Computed values

compound  space group  system  functional  γ_surf [J/m^2]
hexagonal Pr3Co13B2 (praseodymium cobalt boride)  P6/mmm, hexagonal  (10-12) surface  r2SCAN  1.9